Calculated properties

crystal & system & functional & remark & result \\
\hline
3C-SiC (F-43m) with Sb on 1.56% of the Si sites (7.6×10²⁰ cm⁻³) & periodic array of neutral dopants, at the undoped r2SCAN lattice, no spin-orbit coupling & LAK on r²SCAN geometries & the same calculation in HSE06 missed its lab check & E_F − E_V 2.503 eV; m*_opt (electrons) 0.352 m0; ħω_p 1.72 eV \\
S-substituted InP (F-43m, 3.7% S occupancy on the P site, 7.3×10²⁰ cm⁻³) & ordered neutral dopants, r2SCAN+rVV10 lattice parameters of the pristine host, spin-orbit coupling neglected & TASK on r²SCAN geometries & the same calculation in HSE06 missed its lab check; the band is ill-defined at some k-points; the Fermi level is uncertain; the sampled k-points may miss some valleys & E_F − E_V 2.544 eV; increase in the optical gap ΔE_g,opt 0.811 eV \\
InGaZnO4 (R3m) with Ge on 6.25% of the Ga sites (7.7×10²⁰ cm⁻³) & crystal with Ga and Zn in separate layers, periodic array of neutral dopants, at the undoped r2SCAN lattice, no spin-orbit coupling & TASK on r²SCAN geometries & the same calculation in HSE06 missed its lab check & E_F − E_V 3.508 eV; increase in the optical gap ΔE_g,opt 0.840 eV; m*_opt (electrons) 0.396 m0; ħω_p 1.63 eV \\
Sb-substituted SiGe (F-43m, 3.7% Sb occupancy on the Si site, 8.7×10²⁰ cm⁻³) & ordered alloy, periodic dopants in charge state q = 0, undoped lattice parameters from r2SCAN, w/o SOC & HSE06 on r²SCAN geometries & this method missed its lab check & E_F − E_V 1.328 eV; m*_opt (electrons) 0.364 m0; ħω_p 1.81 eV \\
niobium-doped R3m InGaZnO4 with a dopant concentration of 3.1×10²¹ cm⁻³ (25% of the indium sites) & crystal with Ga and Zn in separate layers, periodic array of neutral dopants, at the undoped r2SCAN lattice, site symmetry 3m, no spin-orbit coupling & TASK on r²SCAN geometries & the same calculation in HSE06 missed its lab check; another form is close in energy, and other methods may prefer it; dopant states pin the Fermi level, so the carrier count is an estimate & E_F − E_V 3.758 eV; increase in the optical gap ΔE_g,opt 1.093 eV \\
Si3Ge:As (P-4m2, [As] = 2.5×10²⁰ cm⁻³, 0.694% of Si sites) & ordered alloy, periodic array of neutral dopants, site beside 2 Si and 2 Ge, at the undoped r2SCAN lattice, site symmetry mm2, no spin-orbit coupling & TASK on r²SCAN geometries & the same calculation in HSE06 missed its lab check; another form is close in energy, and other methods may prefer it; the sampled k-points may miss some valleys & E_F − E_V 1.038 eV; m*_opt (electrons) 0.448 m0; ħω_p 0.879 eV \\
Hf-doped In2O3 (Ia-3, 9.5×10²⁰ cm⁻³, 3.12% of In sites substituted) & periodically repeated neutral dopants, site with 6 O neighbors and point symmetry 2, r2SCAN lattice constants of the pristine host, no SOC & DFT-r2SCAN & the same calculation in HSE06 missed its lab check; another form is close in energy, and other methods may prefer it & E_F − E_V 2.893 eV; increase in the optical gap ΔE_g,opt 1.259 eV; m*_opt (electrons) 0.398 m0; ħω_p 1.82 eV \\
Se-substituted GaAs (F-43m, 3.12% Se occupancy on the As site, 6.9×10²⁰ cm⁻³) & periodic dopants in charge state q = 0, undoped lattice parameters from r2SCAN, w/o SOC & TASK on r²SCAN geometries & the same calculation in HSE06 missed its lab check; the sampled k-points may miss some valleys & E_F − E_V 2.174 eV; increase in the optical gap ΔE_g,opt 0.695 eV; m*_opt (electrons) 0.216 m0; ħω_p 2.10 eV \\
β-Ga2O3 (C2/m) with H on 1.11% of the O sites (6.3×10²⁰ cm⁻³) & periodic array of neutral dopants, site beside 3 Ga (1 of them tetrahedral), at the undoped r2SCAN lattice, site symmetry m, no spin-orbit coupling & TASK on r²SCAN geometries & the same calculation in HSE06 missed its lab check; another form is close in energy, and other methods may prefer it & E_F − E_V 4.835 eV; increase in the optical gap ΔE_g,opt 0.783 eV; m*_opt (electrons) 0.426 m0; ħω_p 1.43 eV \\
O-site-doped ZnO (P63mc, [F]/([F]+[O]) = 2.78%, N_F = 1.2×10²¹ cm⁻³) & periodic dopants in charge state q = 0, undoped lattice parameters from r2SCAN, w/o SOC & LAK on r²SCAN geometries & the same calculation in HSE06 missed its lab check & E_F − E_V 2.573 eV; increase in the optical gap ΔE_g,opt 1.246 eV; m*_opt (electrons) 0.474 m0; ħω_p 1.85 eV \\
Bi-substituted SiGe (F-43m, 1.56% Bi occupancy on the Ge site, 3.7×10²⁰ cm⁻³) & ordered alloy, periodic dopants in charge state q = 0, undoped lattice parameters from r2SCAN, w/o SOC & DFT-r2SCAN & the same calculation in HSE06 missed its lab check & E_F − E_V 0.875 eV; m*_opt (electrons) 0.329 m0; ħω_p 1.24 eV \\
hydrogen-doped R3m InGaZnO4 with a dopant concentration of 1.4×10²¹ cm⁻³ (2.78% of the oxygen sites) & crystal with Ga and Zn in separate layers, periodic array of neutral dopants, site beside 1 Ga and 3 Zn, at the undoped r2SCAN lattice, site symmetry m, no spin-orbit coupling & TASK on r²SCAN geometries & the same calculation in HSE06 missed its lab check & E_F − E_V 3.966 eV; increase in the optical gap ΔE_g,opt 1.310 eV; m*_opt (electrons) 0.527 m0; ħω_p 1.89 eV \\
S-substituted InAs (F-43m, 3.7% S occupancy on the As site, 6.6×10²⁰ cm⁻³) & ordered neutral dopants, r2SCAN+rVV10 lattice parameters of the pristine host, spin-orbit coupling neglected & HSE06 on r²SCAN geometries & this method missed its lab check; the Fermi level is uncertain; the sampled k-points may miss some valleys & E_F − E_V 1.748 eV; increase in the optical gap ΔE_g,opt 1.476 eV \\
4H-SiC (space group P6₃mc) in which N replaces 2.78% of the C atoms (1.3×10²¹ cm⁻³) & neutral dopants periodically arranged on hexagonal sites (4 Si neighbors, symmetry 3m), undoped lattice constants from r2SCAN, SOC omitted & LAK on r²SCAN geometries & the same calculation in HSE06 missed its lab check; another form is close in energy, and other methods may prefer it & E_F − E_V 3.318 eV; m*_opt (electrons) 0.476 m0; ħω_p 1.97 eV \\
Si3Ge (P-4m2) with P on 6.25% of the Ge sites (7.5×10²⁰ cm⁻³) & ordered alloy, periodic array of neutral dopants, at the undoped r2SCAN lattice, no spin-orbit coupling & DFT-r2SCAN & the same calculation in HSE06 missed its lab check; the sampled k-points may miss some valleys & E_F − E_V 0.952 eV; m*_opt (electrons) 0.451 m0; ħω_p 1.52 eV \\
Si-substituted InP (F-43m, 3.12% Si occupancy on the In site, 6.1×10²⁰ cm⁻³) & ordered neutral dopants, r2SCAN+rVV10 lattice parameters of the pristine host, spin-orbit coupling neglected & HSE06 on r²SCAN geometries & this method missed its lab check; the Fermi level is uncertain; the sampled k-points may miss some valleys & E_F − E_V 2.302 eV; increase in the optical gap ΔE_g,opt 1.013 eV \\
β-Ga2O3 (C2/m) containing Cl_O defects at 9.5×10²⁰ cm⁻³ (1.67% of all O sites) & periodic array of neutral dopants, site beside 3 Ga (1 of them tetrahedral), at the undoped r2SCAN lattice, no spin-orbit coupling & DFT-r2SCAN & the same calculation in HSE06 missed its lab check & E_F − E_V 4.001 eV; increase in the optical gap ΔE_g,opt 1.043 eV; m*_opt (electrons) 0.429 m0; ħω_p 1.75 eV \\
Si3Ge (P-4m2) with Bi on 2.08% of the Si sites (7.5×10²⁰ cm⁻³) & ordered alloy, periodic array of neutral dopants, site beside 2 Si and 2 Ge, at the undoped r2SCAN lattice, site symmetry mm2, no spin-orbit coupling & LAK on r²SCAN geometries & the same calculation in HSE06 missed its lab check; another form is close in energy, and other methods may prefer it; the sampled k-points may miss some valleys & E_F − E_V 1.210 eV; m*_opt (electrons) 0.465 m0; ħω_p 1.49 eV \\
Te-substituted InAs (F-43m, 3.7% Te occupancy on the As site, 6.6×10²⁰ cm⁻³) & ordered neutral dopants, r2SCAN+rVV10 lattice parameters of the pristine host, spin-orbit coupling neglected & HSE06 on r²SCAN geometries & this method missed its lab check; the sampled k-points may miss some valleys & E_F − E_V 1.785 eV; increase in the optical gap ΔE_g,opt 1.513 eV; m*_opt (electrons) 0.233 m0; ħω_p 1.98 eV \\
Sb-substituted SiGe (F-43m, 0.926% Sb occupancy on the Ge site, 2.2×10²⁰ cm⁻³) & ordered alloy, periodic dopants in charge state q = 0, undoped lattice parameters from r2SCAN, w/o SOC & TASK on r²SCAN geometries & the same calculation in HSE06 missed its lab check & E_F − E_V 1.193 eV; m*_opt (electrons) 0.317 m0; ħω_p 0.971 eV \\
SiGe (F-43m) with Bi on 6.25% of the Ge sites (1.5×10²¹ cm⁻³) & ordered alloy, periodic array of neutral dopants, at the undoped r2SCAN lattice, no spin-orbit coupling & LAK on r²SCAN geometries & the same calculation in HSE06 missed its lab check; the Fermi level is uncertain; the sampled k-points may miss some valleys & E_F − E_V 1.344 eV \\
InGaZnO4 (R3m) with Hf on 4% of the Ga sites (4.9×10²⁰ cm⁻³) & crystal with Ga and Zn in separate layers, periodic array of neutral dopants, at the undoped r2SCAN lattice, no spin-orbit coupling & TASK on r²SCAN geometries & the same calculation in HSE06 missed its lab check & E_F − E_V 3.390 eV; increase in the optical gap ΔE_g,opt 0.728 eV; m*_opt (electrons) 0.373 m0; ħω_p 1.35 eV \\
zirconium-doped R3m InGaZnO4 with a dopant concentration of 3.1×10²¹ cm⁻³ (25% of the gallium sites) & periodically doped crystal, Ga and Zn segregated by layer, neutral dopants, cell held at the pristine r2SCAN size and shape, no spin-orbit interaction & TASK on r²SCAN geometries & the same calculation in HSE06 missed its lab check; the Fermi level is uncertain & E_F − E_V 4.643 eV; increase in the optical gap ΔE_g,opt 1.981 eV \\
ZnO (P63mc) with Ge on 1.39% of the Zn sites (5.9×10²⁰ cm⁻³) & periodic array of neutral dopants, at the undoped r2SCAN lattice, no spin-orbit coupling & TASK on r²SCAN geometries & the same calculation in HSE06 missed its lab check & E_F − E_V 3.085 eV; increase in the optical gap ΔE_g,opt 1.161 eV; m*_opt (electrons) 0.461 m0; ħω_p 1.87 eV \\